With rVV10, we obtain for C$_{10}$H$_{10}$F$_2$CdN$_6$O$_2$ (space group P$\bar{1}$) a minimum optical phonon frequency ω$_{min}$ at the Γ point (imaginary modes negative) of 27.83 cm^-1.

Calculations on iron(III) phosphide (space group I4/mmm) with PBEsol+DMFT yield a calculated E$_{gap}$ of 0.0 eV.

Calculations on Fe2Rh5Pt (space group I4/mmm) (-1.5% biaxial strain in the (001) plane) with PBEsol yield an average volume per atom of 13 Å³/atom.

Calculations on Sc$_2$InSe (space group P6$_3$/mmc) with PET-OMat-S (machine-learned potential) yield a bulk modulus B$_0$ of 67 GPa.

Calculations on FeBi$_2$F$_8$ (space group C2/m) (+0.5% biaxial strain in the (001) plane) with PBEsol+DMFT yield a largest long-lived d-shell local moment in the paramagnetic state of 3.920 Bohr magnetons and a maximum short-time (τ = 0) d-shell moment of 3.930 Bohr magnetons.

With optPBE-vdW, we obtain for β-tantalum heminitride (-1.2% uniaxial strain along [1-100]) a N(E) within ~0.2 eV of E$_F$ of 0.360 states/eV per atom, an energy difference ΔE with respect to the unstrained lattice of 2.045 meV per atom and a uniaxial stress σ (positive in tension) of -3.865 GPa.

Calculations on Fe2AuPdNi4 (space group P4/mmm) with EAM (force field) yield a bulk modulus B$_0$ of 139 GPa.

With PBEsol, we obtain for Sr2HfZrF12 (space group C222) an average volume per atom of 14 Å³/atom.

With r2SCAN, we obtain for Y$_3$Ni (space group Cmcm) an a-axis length of 3.603 angstrom, a lattice constant b of 12.20 angstrom, a c lattice constant of 9.838 angstrom, a mass density of 4.997 g/cm3 and an average nearest-neighbor distance of 2.774 angstrom.

Calculations on TeAsI (space group P2$_1$/m) (+2.4% biaxial strain in the (100) plane) with LDA yield a directionally averaged hole effective mass (harmonic mean) of 0.600 m_0.

Calculations on HfVSn$_3$S$_{10}$ (space group P3m1) with PBE0-1/3 yield a magnetic moment per atom of 0.1 μ_B/atom.

Calculations on FeCoSi (space group Pnma) (at 10 GPa) with PBEsol yield a magnetic moment per atom of 0.2 μ_B/atom.